First-principles data

Q: What does r2SCAN give for Al4Ti3C6 (R-3m)?
A: The density is 3.828 g/cm³, the mean distance to the nearest neighbour is 2.050 Å, the lattice constant a is 3.214 Å, the lattice constant c is 47.08 Å and the mean distance from the Ti site to its 6 nearest neighbours is 2.232 Å.

Task: estimate the PBEsol result for Mg<sub>2</sub>PdRuZn (Imm2).
Answer: formation energy -0.13 eV per atom

Task: estimate the HSE06 result for AsCu<sub>3</sub>S<sub>4</sub> (P-43m) ((111)-plane biaxial strain: -2%).
Answer: density of states within about 0.2 eV of the Fermi level 0.088 states/eV per atom

Task: estimate the PBEsol result for LaO<sub>2</sub>TeY (I4mm) (under biaxial strain of -2.4% in the (001) plane, other dimensions fixed).
Answer: hole mass (harmonic mean over directions) 0.426 m_e, energy relative to the unstrained cell 16.52 meV/atom and mean in-plane stress, positive in tension -5.788 GPa

Q: What does BEEF-vdW give for BNiTa (Cmcm) (pressurized to 2 GPa)?
A: The theoretical band gap is 0.00 eV.

Q: What does MACE-MPA-0 (machine-learned potential) give for CNVW (P3m1)?
A: The volume is 9.5 Å³ per atom.

Q: What does r2SCAN give for Al4AsSb3 (I-42m)?
A: The bulk modulus is 60 GPa.

Q: What does vdW-DF-cx give for InMg (C2/m)?
A: The formation energy is -0.09 eV per atom.

Q: What does HSE06+D3(BJ) give for BS (P-3m1)?
A: The onset of strong absorption (10 per μm) is 4.720 eV, the reflectance at 589 nm is 17.81 %, the refractive index at 589 nm is 2.460, the extinction coefficient at 589 nm is 0.000, the refractive index at 193 nm is 3.206 and the extinction coefficient at 193 nm is 1.004.

Task: estimate the evGW0@r2SCAN result for Ba3CaHf2S8 (P-3m1).
Answer: theoretical band gap 4.02 eV

Q: What does r2SCAN+D3(BJ)-ATM+SOC give for C<sub>14</sub>H<sub>24</sub>Si<sub>2</sub> (C2/m) (remark: doubtful)?
A: The mean electron effective mass is 2.41 electron masses.

Task: estimate the MGGAC result for CdPbS<sub>3</sub>SeSn<sub>2</sub> (Cm).
Answer: theoretical smallest direct gap 0.949 eV

Task: estimate the rVV10 result for C<sub>4</sub>H<sub>6</sub>O<sub>2</sub> (Fdd2) (pressurized to 2 GPa).
Answer: hole mass (harmonic mean over directions) 4.673 m_e

Task: estimate the PBEsol result for GdCdAsO (P4/nmm) (-2.4% biaxial strain in the (001) plane).
Answer: largest spin moment on one atom 6.763 μB, energy relative to the unstrained cell 12.29 meV/atom and mean in-plane stress, positive in tension -4.511 GPa

Task: estimate the r2SCAN result for PtSe<sub>6</sub>Ti<sub>2</sub> (C2/m).
Answer: density of states within about 0.2 eV of the Fermi level 0.095 states/eV per atom

Q: What does r2SCAN give for Pt5Cu7 (Cm) (on the lattice of Pt5Pd7)?
A: The theoretical band gap is 0.00 eV.

Task: estimate the r2SCAN result for La2YScO6 (P21/c) (-0.8% biaxial strain in the (001) plane).
Answer: volume 14.2 Å³ per atom

Q: What does PBEsol give for Ag<sub>2</sub>Au<sub>2</sub>Ga (P4/mbm)?
A: The volume is 17.9 Å³ per atom.

Q: What does rev-vdW-DF2 give for PtS<sub>2</sub>Se<sub>2</sub>Ta (C2/m)?
A: The theoretical band gap is 0.00 eV.

Q: What does rev-vdW-DF2 give for Bi<sub>3</sub>S<sub>3</sub>SbTe<sub>3</sub> (Pm)?
A: The mean electron effective mass is 0.22 electron masses.

Q: What does PBEsol+SOC give for NiPt<sub>6</sub>Ru (P4/mmm)?
A: The theoretical band gap is 0.00 eV.

Task: estimate the r2SCAN+rVV10 result for ordered Sn<sub>0.5</sub>Ge<sub>0.5</sub>Se<sub>0.5</sub>Te<sub>0.5</sub> (Pm) ((001)-plane biaxial strain: -1.5%).
Answer: energy relative to the unstrained cell 3.341 meV/atom and mean in-plane stress, positive in tension -1.218 GPa

Task: estimate the MACE-MPA-0 (machine-learned potential) result for MoCoPt6 (P4/mmm) (remark: not the ground state).
Answer: bulk modulus 259 GPa

Q: What does HSE06 give for As<sub>5</sub>CTa<sub>6</sub> (Amm2)?
A: The density of states within about 0.4 eV of the Fermi level is 0.404 states/eV per atom.

Task: estimate the r2SCAN result for RuSn<sub>5</sub>U (P4/mmm).
Answer: volume 23.4 Å³ per atom

Q: What does LDA give for C<sub>28</sub>H<sub>14</sub>O<sub>6</sub> (P2<sub>1</sub>/c) (pressurized to 4 GPa)?
A: The hole mass (harmonic mean over directions) is 1.739 m_e.

Q: What does PBEsol give for BaCr<sub>2</sub>GaO<sub>8</sub> (P-3) (ISPIN = 1)?
A: The volume is 13.9 Å³ per atom.

Task: estimate the HSE06 result for La2Zr2SiO9 (C2/m).
Answer: theoretical band gap 5.45 eV

Task: estimate the MACE-MPA-0 (machine-learned potential) result for PbPtSr (P6<sub>3</sub>/mmc).
Answer: volume 26.7 Å³ per atom

Experiment gives Ga2Se3 (phase not stated) a band gap of 1.9 eV.
Task: estimate the evGW@r2SCAN result for Ga<sub>2</sub>Se<sub>3</sub> (P6<sub>1</sub>).
Answer: theoretical band gap 2.54 eV

Task: estimate the RS-DDH result for C<sub>14</sub>H<sub>14</sub>N<sub>4</sub>O<sub>6</sub> (P-1) (pressurized to 4.5 GPa).
Answer: theoretical smallest direct gap 4.757 eV

Task: estimate the TASK result for scheelite-type BaO<sub>4</sub>W (under biaxial strain of +2% in the (100) plane, other dimensions fixed).
Answer: theoretical band gap 5.92 eV